Computed values

Zr<sub>3</sub>N<sub>4</sub> [Cmcm, No. 63]; r²SCAN; formation energy -1.8 eV/atom
Mg<sub>6</sub>As<sub>3</sub>P [P4<sub>2</sub>/nmc, No. 137]; r2SCAN+rVV10; formation energy -0.8 eV/atom
La2Pd3Si5 [Ibam]; r²SCAN; formation energy -0.9 eV/atom
Sc<sub>2</sub>O<sub>3</sub> [Pna2<sub>1</sub>, No. 33]; r²SCAN; formation energy -3.8 eV/atom; vs measured: Sc2O3 (cubic, Ia-3): formation enthalpy = -1908 kJ/mol (298 K)